crystal, symmetry, functional, remark, energy of formation [eV/atom]
Ti3Ga, Pmmn, PET-OMat-S (machine-learned potential), -, -0.3
W2B3, Imm2, PET-OMAD-S (machine-learned potential), -, -0.3
Pt4Pd5Ge4, I4/m, DFT-PBEsol, -, -0.5
La2Pd4ZnHg3, C222, BEEF-vdW, -, -0.5
Pd3PtZnCd, I4/mmm, WC, doubtful: it includes the strain energy of another functional's geometry, -0.3
HfMoZrSnSe8, P-1, rev-vdW-DF2, -, -0.8
RbLiRhF6, P312, DFT-r2SCAN, -, -2.4
Pb4Sn4S2TeSe5, Pm, DFT-PBEsol, -, -0.5